With LAK on r2SCAN geometries, we obtain for a Zn atom (neighbours O at 1.89, 1.98 and 1.98 Å; nearest metal Ga at 2.75 Å; 1.84 Å from the defect) at an O vacancy (charge +1; the missing O was bonded to 1 In, 1 Ga and 2 Zn; nearest metals Zn at 1.8 Å, Ga at 1.9 Å, In at 2.2 Å, Zn at 2.4 Å and In at 3.4 Å) in amorphous In-Ga-Zn-O (In:Ga:Zn = 1:1:2) (remark: a learned potential made the glass; it may ionize in a larger cell; this form is never the stable one in HSE06) a N_s↑ − N_s↓ in the atom's PAW sphere of 0.010 electrons, a p-electron spin moment of the atom within its PAW sphere of 0.025 electrons and a d component of the site-projected spin magnetisation (PAW sphere) of 0.018 electrons.
Calculations on a Hf atom (in Cl3Hf; bonded to 3 Cl, and to 3 O of the surface) of the adsorbed product of the step HfCl4 → HfCl3* + Cl* on clean (0001) face of Al2O3 in the alpha phase (coverage 0.73 per nm²) with r2SCAN on r2SCAN+rVV10 geometries (remark: the product may have lower forms) yield a ground-state q_Bader(Hf) of 2.54 e, a Bader charge of Hf with the core hole (hole charge included) of 2.58 e and a core-hole-induced increase in the adsorbate's Bader electron count (overestimates CT) of 0.48.